DFT results

Ag$_2$Cu$_2$TiS$_4$ (space group I$\bar{4}$2m); DFT (PBEsol); K$_0$ 73 GPa
VS2 (space group R-3m), +1.6% biaxial strain in the (0001) plane, other dimensions held; HSE06+D3(BJ); N(E) within ~0.2 eV of E$_F$ 0.044 states/eV per atom; spin polarisation of the electronic states near the Fermi level -99.94 %; largest single-site spin moment (m$_{max}$) 1.096 μB; total energy per atom referenced to zero strain 11.26 meV atom⁻¹; avg. in-plane stress (+ = tension) -4.333 GPa
MoIn$_4$ (space group Im$\bar{3}$m); r2SCAN meta-GGA; N(E) within ~0.2 eV of E$_F$ 0.076 states/eV per atom
Mg3MoN4 (space group Pmn21); PBEsol+DMFT; largest long-lived d-shell local moment in the paramagnetic state 0.000 μB; max. instantaneous d moment 1.648 μB
HfTiB4 (space group P6/mmm); HSE06 hybrid DFT; N(E) within ~0.2 eV of E$_F$ 0.095 states/eV per atom
Bi2S2BrI (space group Pmm2); r2SCAN+D4; atomic volume 33.4 Å3/atom
KYSTe (space group R3m); HSE06 hybrid DFT; theoretical band gap 2.04 eV
Fe$_8$In (space group I4/mmm); r2SCAN meta-GGA; formation energy 0.07 eV per atom
MgTiCu2Ga2 (space group P-3m1), on the lattice of MgScCu2Ga2; BEEF-vdW; N(E) within ~0.2 eV of E$_F$ 0.377 states/eV per atom
aluminum arsenate (space group P2/c); r2SCAN+D3(BJ)-ATM; reciprocal of the direction-averaged inverse hole effective mass 1.728 m_0
LiCdPS$_4$ (space group I$\bar{4}$); DFT (PBEsol); atomic volume 22.9 Å3/atom
SrLaAuIn (space group F$\bar{4}$3m); r2SCAN-L; atomic volume 29.8 Å3/atom
AuAlF$_6$ (space group R$\bar{3}$), in the CuAlF$_6$ lattice; r2SCAN meta-GGA; nearest-neighbor distance averaged over all atoms 1.824 Å; average Au-site bond length (6 nearest neighbors) 2.099 Å
WIrCu (space group P4/nmm), in the RuIrCu lattice; OFR2; N(E) within ~0.2 eV of E$_F$ 0.646 states/eV per atom
CsCu$_4$P$_3$ (space group R$\bar{3}$m); MACE-MPA-0 (machine-learned potential); K$_0$ 55 GPa
MgLuAlO$_4$ (space group Imma); r2SCAN meta-GGA (remark: without LO-TO splitting); ω$_{max}$(Γ) 675 1/cm